First-principles data

| compound | case | functional | remark | result |
|---|---|---|---|---|
| Cl adlayer on the Al-terminated Al3Ti(110) surface | 1.4 nm² cell | r2SCAN+rVV10//rev-vdW-DF2 | not checked against measurements; the surface itself rearranges; may be far too high, as forms that rebuild the surface were set aside | average formation energy per adsorbate at a coverage of 10.0 nm⁻², relative to gas-phase Cl2 -2.31 eV; average formation energy per adsorbate at a coverage of 11.4 nm⁻², relative to gas-phase Cl2 -2.16 eV; average formation energy per adsorbate at a coverage of 12.9 nm⁻², relative to gas-phase Cl2 -2.06 eV |
| B adatom layer on the (110) face of tungsten | 1.14 nm² cell | r2SCAN+rVV10//rev-vdW-DF2 | lies above a mixture of thinner and denser layers in rev-vdW-DF2 | average formation energy per adsorbed species at 2.6 per square nanometre, relative to BH3 and H2 in the gas phase -1.58 eV; average formation energy per adsorbed species at 10.5 per square nanometre, relative to BH3 and H2 in the gas phase -1.58 eV; average formation energy per adsorbed species at 14.1 per square nanometre, relative to BH3 and H2 in the gas phase -1.52 eV; average formation energy per adsorbed species at 22.0 per square nanometre, relative to BH3 and H2 in the gas phase -1.46 eV |
| an adlayer of BH on Ru(0001) | 1.02 nm² cell | r2SCAN+rVV10//rev-vdW-DF2 | - | average formation energy per adsorbed species at 21.6 per square nanometre, relative to BH3 and H2 in the gas phase -1.61 eV; average formation energy per adsorbed species at 23.6 per square nanometre, relative to BH3 and H2 in the gas phase -1.51 eV |
| adlayer of Me-amd on Si-terminated CoSi2(111) | 1.12 nm² cell, Me-amd: N,N'-dimethylacetamidinate | optB88-vdW//rev-vdW-DF2 | not checked against measurements; the surface itself rearranges; a forced packing, past saturation; the thin slab's top layer has slid | Ē_f per adsorbate (θ = 4.5 nm⁻², zero of energy: CH4(g), NH3(g), H2(g)) 4.12 eV; Ē_f per adsorbate (θ = 5.4 nm⁻², zero of energy: CH4(g), NH3(g), H2(g)) 4.65 eV |
| adlayer of ScCp on Sc/Si-terminated ScSi(010) (axes c < a < b) | 1.16 nm² cell | RPBE//rev-vdW-DF2 | not checked against measurements; at best metastable in rev-vdW-DF2 | mean reaction energy per adsorbate for forming the adlayer from Sc(s), CH4(g) and H2(g), at 5.2 nm⁻² 6.22 eV |
| an adlayer of SiH on Si-terminated C49-TiSi2(021) (axes a < c < b) | 1.36 nm² cell | optB88-vdW//rev-vdW-DF2 | not checked against measurements; the surface itself rearranges | average formation energy per adsorbed species at 11.1 per square nanometre, relative to SiH4 and H2 in the gas phase -0.23 eV |
| Si-terminated TaSi2(10-12) with an adlayer of CH3C | 1.53 nm² cell | r2SCAN+rVV10//rev-vdW-DF2 | not checked against measurements | average formation energy per adsorbed species at 0.7 per square nanometre, relative to CH4 and H2 in the gas phase 1.49 eV; average formation energy per adsorbed species at 2.6 per square nanometre, relative to CH4 and H2 in the gas phase 1.54 eV; average formation energy per adsorbed species at 3.9 per square nanometre, relative to CH4 and H2 in the gas phase 1.66 eV; average formation energy per adsorbed species at 4.6 per square nanometre, relative to CH4 and H2 in the gas phase 1.79 eV; average formation energy per adsorbed species at 6.5 per square nanometre, relative to CH4 and H2 in the gas phase 2.01 eV; average formation energy per adsorbed species at 9.2 per square nanometre, relative to CH4 and H2 in the gas phase 2.32 eV |
| adlayer of MoCp on Si-terminated hexagonal MoSi2(10-11) | 1.78 nm² cell | optB88-vdW//rev-vdW-DF2 | not checked against measurements; the surface itself rearranges; may be far too high, as forms that rebuild the surface were set aside | mean reaction energy per adsorbate for forming the adlayer from Mo(s), CH4(g) and H2(g), at 3.9 nm⁻² 4.69 eV |
| an adlayer of NH2 on Ni-terminated δ-Ni2Si(100) (axes b < a < c) | 1.05 nm² cell | r2SCAN+rVV10//rev-vdW-DF2 | not checked against measurements; the surface itself rearranges; at best metastable in rev-vdW-DF2; a forced packing, past saturation | average formation energy per adsorbed species at 15.3 per square nanometre, relative to NH3 and H2 in the gas phase 0.32 eV |
| adlayer of atomic Si on Si-terminated HfSi(210) (axes b < c < a) | 1.07 nm² cell | rev-vdW-DF2 | not checked against measurements; lies above a mixture of thinner and denser layers in rev-vdW-DF2 | average formation energy per adsorbed species at 3.7 per square nanometre, relative to SiH4 and H2 in the gas phase -0.20 eV; average formation energy per adsorbed species at 5.6 per square nanometre, relative to SiH4 and H2 in the gas phase -0.18 eV; average formation energy per adsorbed species at 7.5 per square nanometre, relative to SiH4 and H2 in the gas phase -0.20 eV; average formation energy per adsorbed species at 9.4 per square nanometre, relative to SiH4 and H2 in the gas phase -0.24 eV; average formation energy per adsorbed species at 11.2 per square nanometre, relative to SiH4 and H2 in the gas phase -0.25 eV; average formation energy per adsorbed species at 13.1 per square nanometre, relative to SiH4 and H2 in the gas phase -0.27 eV |
| CH3O overlayer on TiN(100) with both N and Ti exposed | 1.07 nm² cell | optB88-vdW//rev-vdW-DF2 | not checked against measurements | Ē_f per adsorbate (θ = 9.3 nm⁻², zero of energy: CH4(g), H2O(g), H2(g)) -0.14 eV; Ē_f per adsorbate (θ = 10.2 nm⁻², zero of energy: CH4(g), H2O(g), H2(g)) 0.01 eV; Ē_f per adsorbate (θ = 11.2 nm⁻², zero of energy: CH4(g), H2O(g), H2(g)) 0.14 eV |
| (CH3)3CN-covered Mo(111) | 1.55 nm² cell | optB88-vdW//rev-vdW-DF2 | not checked against measurements | Ē_f per adsorbate (θ = 4.5 nm⁻², zero of energy: CH4(g), NH3(g), H2(g)) 2.04 eV |